Calculated properties

| Crystal | Space group | Case | Functional | Volume [Å³/atom] |
|---|---|---|---|---|
| BaSb3 | P21/c | - | HSE06 | 36.8 |
| Ga₄AgNi | P4/mmm, no. 123 | uniaxial strain ε = -2% along [001] | PET-OMat-S (machine-learned potential) | 17.6 |
| α-CsReO4 | I41/amd | at 8 GPa | PBEsol | 17.0 |
| Zn₃Cd₃SeTe₅ | P2/m, no. 10 | pressure: 4.5 GPa | r²SCAN | 23.5 |